Ge5NbSiTi2 [C2, #5] (at 8 gigapascals) was studied in r²SCAN, where its DOS within ~0.2 eV of EF equals 0.295 states/eV per atom.

Within MS1, Ir2Mn [Cmcm, #63] (remark: not the ground state; doubtful) is found to have a DOS within ~0.2 eV of EF of 0.946 states/eV per atom.

Within r²SCAN+D3(BJ)+SOC, Zr6SiSb2 [P-62m] is found to have a DOS within ~0.2 eV of EF of 0.369 states/eV per atom.

Within mBEEF, AsHgKLi [R3m, #160] is found to have a DOS within ~0.2 eV of EF of 0.612 states/eV per atom and a ⟨vF⟩ of 2.973 10⁵ m/s.

Cu3Au-type Ni3Sn was studied in BLYP, where its DOS within ~0.2 eV of EF equals 0.674 states/eV per atom and its ⟨vF⟩ equals 1.499 10⁵ m/s.

Experiment gives MnAlGe (P4/nmm) an ordered moment of 1.7 μB (Cu2Sb type, for Mn, M(I) site). Within PBEsol+SOC, Cu2Sb-type MnAlGe [P4/nmm] is found to have a DOS within ~0.2 eV of EF of 0.563 states/eV per atom, a highest spin magnetic moment among all atomic sites of 1.793 Bohr magnetons and a magnitude of the largest atomic orbital magnetic moment of 0.020 Bohr magnetons.

Within PBEsol+SOC, CoRuSi [P4/nmm, #129] is found to have a DOS within ~0.2 eV of EF of 1.266 states/eV per atom, a highest spin magnetic moment among all atomic sites of 0.276 Bohr magnetons and a magnitude of the largest atomic orbital magnetic moment of 0.012 Bohr magnetons.

Within r²SCAN, Rh4ScZnZr2 [R-3m, #166] (+3% biaxial strain parallel to (11-20)) is found to have a DOS within ~0.2 eV of EF of 0.499 states/eV per atom, an elastic strain energy of 15.21 meV atom⁻¹ and a mean in-plane normal stress in the tension-positive convention of 4.868 GPa.

ordered Hf0.5Ti2.5Si2 [P4/m, #83] was studied in SCAN, where its DOS within ~0.2 eV of EF equals 0.753 states/eV per atom.

GaPuRh [P-62m, #189] was studied in BLYP+SOC (remark: not the ground state), where its DOS within ~0.2 eV of EF equals 2.089 states/eV per atom, its highest spin magnetic moment among all atomic sites equals 4.487 Bohr magnetons and its magnitude of the largest atomic orbital magnetic moment equals 2.413 Bohr magnetons.

Within PBEsol, Nb3Ni4 [I4/mmm, #139] (+1.5% biaxial strain parallel to (110)) is found to have a DOS within ~0.2 eV of EF of 0.711 states/eV per atom, an elastic strain energy of 6.543 meV atom⁻¹ and a mean in-plane normal stress in the tension-positive convention of 5.361 GPa.

PdNi3B2 [Fmm2] was studied in LDA, where its DOS within ~0.2 eV of EF equals 0.577 states/eV per atom.

Within r²SCAN, CoNb3Ni2Si3 [P3m1, #156] (+1% (0001) biaxial strain, out-of-plane dimension fixed) (remark: doubtful: the average over energy may be far from the value at the Fermi level itself, and can even change the other way) is found to have a DOS within ~0.2 eV of EF of 0.485 states/eV per atom.

Within optB88-vdW, Cu2SnTe3 [Imm2, #44] is found to have a DOS within ~0.2 eV of EF of 0.216 states/eV per atom.

Within BEEF-vdW, Al2Sn4Sr3 [C2/m, #12] is found to have a DOS within ~0.2 eV of EF of 0.153 states/eV per atom.

HfHgZr4 [P4/mmm, #123] was studied in PBEsol, where its DOS within ~0.2 eV of EF equals 1.076 states/eV per atom, its G_Hill equals 37.29 GPa, its Hill-averaged Young's modulus equals 99.97 GPa, its C11 equals 160.2 GPa, its C12 equals 57.90 GPa and its C13 equals 89.86 GPa.

Within rev-vdW-DF2, AlBiS [Cmc21] is found to have a DOS within ~0.2 eV of EF of 0.144 states/eV per atom.

Within PBEsol, C15 Cr2Nb [Fd-3m, #227] is found to have a DOS within ~0.2 eV of EF of 1.172 states/eV per atom.

Within WC, CoAgSn2 [P-3m1] is found to have a DOS within ~0.2 eV of EF of 0.669 states/eV per atom and a ⟨vF⟩ of 5.306 10⁵ m/s.

Within rVV10, VNbCo6 [P-6m2] is found to have a DOS within ~0.2 eV of EF of 0.966 states/eV per atom.

In2B2N3Sb [Imm2] was studied in vdW-DF3-opt1, where its DOS within ~0.2 eV of EF equals 0.181 states/eV per atom.

Within PBEsol, Pb3Se4 [C2/m] is found to have a DOS within ~0.2 eV of EF of 0.500 states/eV per atom.

Ir2Ta2Zn [P4/mbm, #127] was studied in TM, where its DOS within ~0.2 eV of EF equals 0.511 states/eV per atom.

Within r²SCAN, Al2AsIn3N4 [Imm2, #44] is found to have a DOS within ~0.2 eV of EF of 0.081 states/eV per atom.

Within WC, NiTi2S4 [C2/m] (at 2 GPa) is found to have a DOS within ~0.2 eV of EF of 0.320 states/eV per atom.

Within optPBE-vdW, UNi2 [Cmcm] is found to have a DOS within ~0.2 eV of EF of 2.030 states/eV per atom.

Within MS2, AlMg2Y3 [P-3m1, #164] (lattice fixed to that of Mg2Y3In) is found to have a DOS within ~0.2 eV of EF of 0.835 states/eV per atom.

Ge2PbSi [Amm2, #38] was studied in LDA, where its DOS within ~0.2 eV of EF equals 0.089 states/eV per atom.

Mn2Sn2Y [I4/mmm, #139] was studied in PBEsol (remark: not the ground state), where its DOS within ~0.2 eV of EF equals 0.678 states/eV per atom, its electron spin polarization in an energy window around EF equals -22.47 %, its highest spin magnetic moment among all atomic sites equals 2.455 Bohr magnetons, its magnetocrystalline anisotropy energy E_MCA (positive favors an easy axis) equals 0.256 meV atom⁻¹, its MAE per unit volume (positive for easy-axis anisotropy) equals 2.078 MJ/m³ and its orbital moment of the most magnetic element equals 0.017 Bohr magnetons.

Within r²SCAN+rVV10, Ta5Cr2 [C2/m] (on the lattice of Ta5Mo2) is found to have a DOS within ~0.2 eV of EF of 0.971 states/eV per atom.

Within PBEsol, Al5Cu4Rh [C2/m, #12] (+4.5% biaxial strain parallel to (010)) is found to have a DOS within ~0.2 eV of EF of 0.293 states/eV per atom, an elastic strain energy of 40.34 meV atom⁻¹ and a mean in-plane normal stress in the tension-positive convention of 9.009 GPa.

Within r²SCAN, Au4MnNb5 [P4/mmm, #123] is found to have a DOS within ~0.2 eV of EF of 0.827 states/eV per atom.